How well do first-principles methods describe ErPO4 (I41/amd)?

Thermal expansion at 300 K
- calculated, PBEsol, quasi-harmonic to first order: 4.5 10⁻⁶/K
- calculated, PBEsol: 4.6 10⁻⁶/K
- expt.: 6 10⁻⁶/K (zircon, 293 to 1273 K, dilatometer)

Lattice constant c
- calculated, LDA: 5.909 Å
- calculated, PBEsol: 5.954 Å
- calculated, B3LYP: 6.018 Å
- calculated, r2SCAN: 5.971 Å
- calculated, PBE0: 5.963 Å
- calculated, HSE06: 5.962 Å
- calculated, revPBE: 6.036 Å
- calculated, r²SCAN+D4: 5.963 Å
- calculated, PBE: 6.013 Å
- calculated, HSEsol: 5.925 Å
- calculated, vdW-DF-cx: 5.982 Å
- calculated, HSE06+D3: 5.943 Å
- calculated, MS2: 5.949 Å
- calculated, BEEF-vdW: 6.03 Å
- expt.: 6.007 Å (zircon)
- expt.: 5.997 Å (xenotime, single crystal, single-crystal X-ray diffraction)